Computed values

## CH2OH adsorbed on the (10-15) face of ruthenium with an existing adlayer of 1.8 EtCp/nm², supercell area of 1.69 nm²
rev-vdW-DF2 results
nearest surface Ru distance from adsorbate C: 2.14 Å
nearest surface Ru distance from adsorbate H: 1.90 Å
length of the longest C-H bond within the adsorbed species: 1.19 Å
C-O bond length of the adsorbed species: 1.41 Å
O-H bond length of the adsorbed species: 0.99 Å